DFT results

| crystal | space group | case | method | remark | result |
|---|---|---|---|---|---|
| ZnNi2O4 | I4_1/a | (001) surface | r2SCAN | - | surface energy 1.31 J/m2 |
| Cs2Ca2TeO6 | R-3 | - | r2SCAN | - | magnetic moment 0.00 μB/atom |
| Fe3Co | P-6m2 | - | PBEsol+DMFT at 600 K with a fixed double counting | - | magnetic ions' share of the states at the poorer edge of the gap by DMFT, taken as 0 if there is no gap or a wide band sets it 0.00 % |
| MgAgAs-type PrPtBi | - | (110) surface | r2SCAN | - | surface energy 1.02 J/m2 |
| Mn3Pd7 | C2/m | (100) surface | r2SCAN | - | work function 4.31 eV |
| La2ZnSb4 | P-4m2 | - | r²SCAN+rVV10 | - | density 6.93 g/cm³; energy above competing phases -44 meV/atom; cohesive energy 3.99 eV/atom; states at Fermi level 0.37 per eV per atom |
| LaNiGe3 | I4mm | - | r2SCAN | - | formation energy -0.64 eV/atom |
| Cs2Ni3F8 | C2/m | - | r²SCAN+U | the magnetic order is undecided | largest atomic moment 1.75 μB; magnetisation 0.10 T; lead of parallel spins over the best other order 0.0 meV per magnetic atom |
| MnCuAl2 | P4/mmm | (001) surface | r2SCAN | - | surface energy 1.74 J/m2 |
| Nb3N2 | R-3c | (11-20) surface | r2SCAN | - | work function 3.42 eV |
| TaNiB2 | Pnma | (001) surface, NM calculation | r2SCAN | - | work function 4.86 eV |
| Ti6ZnSn | P-6m2 | - | r2SCAN | - | magnetic moment 0.01 μB/atom |